SrHfTe3 (C2/m) / r2SCAN+rVV10 / electron effective mass for density of states calculations: 0.67 mₑ / electron effective density of states (Nc) at 300 K: 1.4e+19 per cm³ / energy separation to the next conduction band: 0.31 eV / hole effective mass mh*: 0.43 mₑ / mdh*: 0.60 mₑ / 300 K effective density of valence-band states NV: 1.2e+19 per cm³
LaMnO4 (I4_1/amd) / r2SCAN+U / bulk elastic modulus: 112 GPa